DFT results

Crystal	System	Method	Remark	Direct multiphonon electron capture cross-section at room temperature, charge state +1 [cm²]	Direct multiphonon electron capture cross-section at 150 K, charge state +1 [cm²]	Direct multiphonon electron capture cross-section at 450 K, charge state +1 [cm²]	Electron capture coefficient C_n at room temperature by direct multiphonon capture, initial charge state +1 [cm³/s]	Activation energy of the electron capture cross-section near 300 K, charge state +1 [eV]
monoclinic HfO2	pair made of a substitutional F impurity at the O site and a H interstitial defect, 3-coordinate O site, mean O–Hf bond length 2.08 Å, spin-only moments 1 μB (charge +1) and 0 μB (charge 0), charge 0 in a higher-lying local minimum	HSE06 + one-dimensional multiphonon theory	one charge is never the lowest (negative U); a lower electronic state was found; near or past the s-wave limit, so it only shows fast capture; such values missed their lab check badly, and real capture can be far faster	3.5e-13	6.6e-13	2.5e-13	3.2e-06	-0.02